Calculated properties

r²SCAN run on monoclinic Ti3CN2 [C2/m] finished: shortest distance between two atoms = 2.098 Å
GGA-PBE run on monoclinic FeNi [C2/m] finished: shortest distance between two atoms = 2.461 Å
GGA-PBE run on monoclinic Ta3GeSi5 [C2] finished: shortest distance between two atoms = 2.550 Å
GGA-PBEsol run on monoclinic AlIn2PSb2 [Cm] finished: shortest distance between two atoms = 2.361 Å
GGA-PBE run on YSc2AlN4 [C2/m] finished: shortest distance between two atoms = 2.185 Å
GGA-PBEsol run on monoclinic AlGaO3 [C2/m] finished: shortest distance between two atoms = 1.836 Å
GGA-PBEsol run on monoclinic tungsten diphosphide finished: shortest distance between two atoms = 2.191 Å
GGA-PBE run on monoclinic NiPtGe2 [P21/m] finished: shortest distance between two atoms = 2.358 Å